Computed values

## CuSe2Br6 (P-1)
r2SCAN+rVV10 shifted to the HSE06 gap results
refractive index at long wavelengths: 2.49
electronic permittivity: 6.20
refractive index at 589 nm: 2.95
birefringence at long wavelengths: 0.560
birefringence at 589 nm: 1.809
onset of direct absorption at 1 per μm: 1.55 eV

## Ti3CoBe8 (R3m)
r2SCAN results
nearest neighbours (Be–Be): 2.18 Å
nearest neighbours (Ti–Be): 2.53 Å
nearest neighbours (Co–Be): 2.56 Å

## calcium monotelluride (P63/mmc)
r2SCAN+rVV10 results
electrons per atom (filled shells, Te 5s): 1.8
band centre from the valence band top (filled shells, Te 5s): -10.18 eV
electrons per atom (filled shells, Te 5p): 5.4
band centre from the valence band top (filled shells, Te 5p): -1.75 eV

## Sc8NiSn2 (C2/m)
r2SCAN results
net moment: 0.17 μB/atom

## La2SnO2 (I4/mmm)
r2SCAN results
unscreened plasma energy of free electrons: 4.04 eV
least unscreened plasma energy over polarisations: 0.55 eV
lowest plasmon: 2.00 eV
width of clear window above plasmon: 0.66 eV
sunlight absorbed by an opaque piece: 51 %
daylight through a 10 nm film: 90 %

## SrMgPt2Ga2 (P-3m1)
r2SCAN results
states at the Fermi level per eV per atom of its element (Sr 4d): 0.31
states at the Fermi level per eV per atom of its element (Pt 5d): 0.23
states at the Fermi level per eV per atom of its element (Ga 4s): 0.061
states at the Fermi level per eV per atom of its element (Ga 4p): 0.56

## Ag2CuHF6 (Pmn21)
r2SCAN results
energy of formation: -1.49 eV/atom

## MoRhIr6 (P-6m2)
r2SCAN results
unscreened plasma energy of free electrons: 6.09 eV
least unscreened plasma energy over polarisations: 5.55 eV
plasmonic quality −ε1/ε2 at 633 nm: 0.08
sunlight absorbed by an opaque piece: 29 %
daylight through a 10 nm film: 11 %
width of hyperbolic range: 0.00 eV

## LaYPdPt (Amm2)
r2SCAN results
colour CIELAB (L*): 74
colour CIELAB (a*): 1
colour CIELAB (b*): 2
colour CIELAB (C*): 2

## CdTiGeO5 (C2/c)
r2SCAN results
calculated band gap: 2.92 eV

## BeGeP2 (I-42d)
r2SCAN with spin–orbit coupling results
r2SCAN gap with the coupling: 1.11 eV

## NaDyS2 (R-3m)
HSE06 results
remark: 4f levels left out
calculated least direct gap: 4.09 eV

## Ca2PtZn5 (Cmcm)
r2SCAN results
interband ε2 (0.5 eV): 99
interband ε2 (0.75 eV): 64
interband ε2 (1 eV): 59
interband ε2 (1.25 eV): 40
interband ε2 (1.5 eV): 25
interband ε2 (2 eV): 15

## MgHfIrAl (F-43m)
r2SCAN results
cohesive energy with spin-orbit coupling: 5.14 eV/atom

## GaSnF5 (C2/c)
r2SCAN results
distance to the next valence band: 0.22 eV

## Hf2Ni3Si4 (Cmce)
r2SCAN results
states at Fermi level with spin-orbit coupling: 0.33 per eV per atom
cohesive energy with spin-orbit coupling: 5.68 eV/atom